DFT results

We ran PET-OMat-S (machine-learned potential) on Sc2PdO3S (space group P-6m2) (remark: doubtful: it relaxed to a cell whose proportions differ from the given one's by over 8%) and found that its volume is 16.1 Å³ per atom.